Formula	Symmetry	Case	experiment	Theory	Remark	Result
single interstitial Ru atom in a-CaMgSi2O6	-	averaged over cells with only the lowest-energy site of each counted	-	DD-PBE0 on r²SCAN geometries	not checked against measurements; a learned potential made the glass	(4+/3+) thermodynamic transition level above the valence band edge 2.03 eV; (3+/2+) thermodynamic transition level above the valence band edge 3.29 eV; (2+/+) thermodynamic transition level above the valence band edge 5.01 eV; (+/0) thermodynamic transition level above the valence band edge 5.04 eV; (0/-) thermodynamic transition level above the valence band edge 5.36 eV
normal spinel Al2MgO4	-	K replacing Mg (K_Mg)	-	r²SCAN with HSE06 band edges + a polaron self-interaction correction	the host's gap may be too narrow; this method missed its lab check	(0/-) thermodynamic transition level above the valence band edge 2.45 eV; (0/-) thermodynamic transition level below the conduction band edge 4.73 eV
zircon-type ZrSiO4	-	Al replacing Si adjacent to F replacing O (Al_Si–F_O), lowest-energy configuration for each charge state	-	HSEsol	not checked against measurements	(0/-) thermodynamic transition level above the valence band edge 6.29 eV; pressure derivative of the (0/-1) level position above the valence-band maximum 30 meV/GPa; rate of change with pressure of E_C − E_T for the (0/-1) level -5 meV/GPa
4H-SiC	P63mc	Al replacing Si adjacent to a C-on-Si antisite defect (Al_Si–C_Si), lowest-energy configuration for each charge state	-	DD-r²SCAN	not checked against measurements	(0/-) thermodynamic transition level above the valence band edge 0.59 eV; pressure derivative of the (0/-1) level position above the valence-band maximum 0 meV/GPa; rate of change with pressure of E_C − E_T for the (0/-1) level 3 meV/GPa
rhombohedral LaAlO3	R-3c	interstitial Ru	-	DD-RSH-CAM	a lower state may be missing; less sure for a partly filled d or f shell; r2SCAN misplaces the host's 4f levels; the carriers may be the host's own; a charge may not be stable; the host's gap may be too wide; this method missed its lab check	(5+/4+) thermodynamic transition level above the valence band edge 0.51 eV; (5+/4+) thermodynamic transition level below the conduction band edge 5.91 eV
wurtzite ZnO	P63mc	Ag on Zn's site next to Ga on Zn's site, in its lowest form at each charge	-	r2SCAN	not checked against measurements	(+/0) thermodynamic transition level above the valence band edge 0.15 eV; pressure derivative of the (+1/0) level position above the valence-band maximum -4 meV/GPa; rate of change with pressure of E_C − E_T for the (+1/0) level 15 meV/GPa
diamond (C)	-	substitutional Pd (Pd_C), N↑ − N↓ equivalent to 0 μB at q = +2 and 1 μB at q = +1	-	HSE06	-	(2+/+) thermodynamic transition level above the valence band edge 0.95 eV; (2+/+) thermodynamic transition level below the conduction band edge 4.34 eV
sapphire (Al2O3)	-	Ni interstitial (Ni_i), N↑ − N↓ equivalent to 1 μB at q = +1 and 0 μB at q = 0	-	r2SCAN	this method missed its lab check	(+/0) thermodynamic transition level above the valence band edge 5.00 eV; (+/0) thermodynamic transition level below the conduction band edge 2.15 eV
an extra Rh atom in amorphous SiBCN with 8% H	-	mean over cells' lowest sites	-	HSE06 on r²SCAN geometries	not checked against measurements; the glass is a bond-switching model; the guest binds to a flaw of the glass in some cells; charge or spin leaves the guest in some cells	(+/-) thermodynamic transition level above the valence band edge 1.88 eV
atomic gold adsorbed on suspended monolayer 2H-WSe2 subjected to 4% equibiaxial tension	-	-	-	dielectric-dependent range-separated hybrid r²SCAN	such values missed their lab check	(+/0) thermodynamic transition level above the valence band edge 0.50 eV; (+/0) thermodynamic transition level below the conduction band edge 1.45 eV; ε(+1/0) vs. vacuum -5.35 eV
zinc-blende InP	F-43m	Ge replacing P (Ge_P), N↑ − N↓ equivalent to 1 μB at q = 0 and 0 μB at q = -1	InP (zincblende, F-43m): defect level above the valence band = 0.21 eV (for Ge, acceptor), defect level above the valence band = 210 meV (for Ge, deep acceptor)	HISS	this method missed its lab check	(0/-) thermodynamic transition level above the valence band edge 0.38 eV; (0/-) thermodynamic transition level below the conduction band edge 1.35 eV
gamma-InSe	-	Au interstitial (Au_i)	-	HSE06	a lower state may be missing; spin-orbit coupling matters here, and is left out; less sure for a partly filled d or f shell; a charge may not be stable; this method missed its lab check	(0/-) thermodynamic transition level above the valence band edge 1.13 eV; (0/-) thermodynamic transition level below the conduction band edge 0.01 eV